Computed values

hydroxylated monoclinic ZrO2(-111), with 4.5 bridging OH per nm², reaction O-H* + Zr(OMe)4 → O-Zr(OMe)3* + MeOH (first ligand exchange), 1.33 nm² cell
functional: r2SCAN+rVV10
length of the newly formed Zr–O bond in the product: 1.93 Å

gas-phase dissociative ionization e⁻ + MnCp(CO)2(NH3) → MnCp(CO)2 + NH3⁺ + 2 e⁻
functional: B2GP-PLYP-D3(BJ)//ωB97X-D3(BJ)
remark: not checked against measurements; the double hybrid and the other functionals disagree; a ground state's spin is unsure; spin-contaminated
E$_{th}$ (thermochemical, 0 K): 11.86 eV

(010) YF$_3$, reaction Y* + 3 F* + CO(g) → Y vacancy + YF3(CO)(g) at a top Y atom (originally bonded to 8 F), 1.66 nm² slab cell
functional: RPBE//r2SCAN+rVV10
remark: not checked against measurements
net reaction energy per atom removed: 3.11 eV

clean Si0.5Ge0.5(001)-2×1, band of the Si-C stretch of CH3 bonded to Si (mixed with the wag of SiH2 bonded to C and Si; one mode per cell) at the reacting site after the step SiH3CH3(g) → SiH2CH3* + H* (at the two atoms of one dimer (bare Si and bare Si)), 2.5 nm² cell
functional: PBEsol
remark: not checked against measurements; the product may have lower forms; rough, from few k-points
sum of the two in-plane components of the infrared intensity per cell: 7.8 km/mol

indium gallium oxide (amorphous, 3 In per 1 Ga), O atom (of a hydroxyl; neighbours Ga at 1.94 Å (which has 4 O), In at 2.29 Å (5 O), In at 2.35 Å (6 O); H at 0.978 Å; 0.98 Å from the defect) at interstitial H (charge +1; as a hydroxyl; nearest metals Ga at 2.4 Å, In at 2.6 Å, In at 2.7 Å, In at 3.4 Å and In at 3.6 Å)
functional: HSE06 ΔSCF on r2SCAN geometries
remark: a learned potential made the glass; without the cell's charged background, about 0.2 eV higher per unit of positive charge
XPS chemical shift ΔE$_b$ of the O 1s level relative to its mean in the defect-free film: 2.85 eV

α-quartz silicon(IV) oxide, pair made of a H interstitial and substitutional S on the O site, net magnetization 1 μB (q = 0), 0 μB (q = -1), metastable geometry for q = -1
functional: r2SCAN
remark: one charge is never the lowest (negative U)
configuration coordinate displacement ΔQ for the 0/-1 transition: 4.12 amu^½ Å
peak atomic displacement for the 0/-1 charge-state pair: 0.69 Å

bixbyite In2O3 [Ia-3], Er on In's site, C2-symmetric In site, charge +2, no free-carrier scattering, 1e20 defects/cm³
functional: PBEsol (partly with r2SCAN force constants) + T-matrix and Boltzmann transport
remark: the same calculation in r2SCAN missed its lab check on dopants that give free carriers; the defect's scattering is probably a little low
lattice thermal conductivity κ$_L$ at 200 K: 15.9 W/(m K)
lattice thermal conductivity κ$_L$ at 400 K: 7.90 W/(m K)
lattice thermal conductivity κ$_L$ at 600 K: 5.50 W/(m K)

indium gallium oxide (amorphous, 1 In per 5 Ga), Ga atom (bonded to 4 O; 2.31 Å from the defect) at interstitial H (charge -1; as a hydroxyl; nearest metals Ga at 2.3 Å, Ga at 2.5 Å, Ga at 2.6 Å, Ga at 2.7 Å and Ga at 2.7 Å)
functional: r2SCAN
remark: such values missed their lab check; a learned potential made the glass; metals trap two of the electrons, and in HSE06 such forms are almost never as stable as charge +1; includes a lasting rearrangement of the glass
C_Q(⁷¹Ga): -22.2 MHz
quadrupolar asymmetry parameter η$_Q$: 0.36